Compound, Case, Method, Remark, Initial-state chemical shift of the O 1s binding energy from its mean in the defect-free film [eV]
low-density a-InGaZnO₄ (ρ = 4.75 g/cm³), "O atom (neighbours Zn at 1.83 Å (which has 3 O), In at 2.15 Å (6 O), In at 2.20 Å (6 O)), defect-free, quenched sample 8", r2SCAN meta-GGA, not checked against measurements; a learned potential made the glass, -0.73